First-principles data

With r2SCAN+rVV10, we obtain for a surface O atom (bonded to 2 Ga, and to Al of the adsorbate; level with the adsorbate-free surface's top heavy atom) beside reacted AlMe3 (split into C2H6Al (on Ga and O) and CH3 (on Ga)) on pristine (010) facet of β-phase Ga₂O₃ (at a coverage of 0.73/nm²) (remark: the surface is metastable, as it has a lower form; other products may be lower) a shortest O-Ga bond distance of 1.91 Å, a maximum bond distance r_max(O–Ga) of 1.95 Å and an oxygen–aluminum bond distance to the adsorbate of 1.76 Å.